{"formula": "Sc5Ga2N7", "sg": "No. 12", "xc": "mBEEF", "calculated width of the largest electronic gap close to E_F [eV]": 1.258, "calculated occupied-unoccupied gap [eV]": 1.258}
{"formula": "VNb2TaC4", "sg": "No. 166", "case": "substitutional N on the C site (N_C) (next to 3 Nb and 3 Ta), 1-in-16 replacement", "xc": "HSE06", "substitutional energy [eV]": -0.8}
{"formula": "LaYRh2Ge4", "sg": "C2/m", "case": "Sn substituting for Ge (site 2 of 3), 1 in 16", "xc": "r2SCAN", "unit-cell edge length b [angstrom]": 8.965, "unit-cell parameter c [angstrom]": 4.380, "average distance from the dopant site to its 3 nearest neighbors [angstrom]": 2.647, "change in average atomic volume [%]": 1.428}
{"formula": "Ti2MnPd9", "sg": "P4/mmm", "case": "Re substituting for Mn, 1 in 4", "xc": "r2SCAN", "density of electronic states g(E) within roughly 0.4 eV on either side of the Fermi level [states/eV per atom]": 0.378, "spin polarization near E_F [%]": 12.98, "total spin magnetic moment of the cell [Bohr magnetons]": 14.47, "largest local spin magnetic moment μ_spin [Bohr magnetons]": 4.397}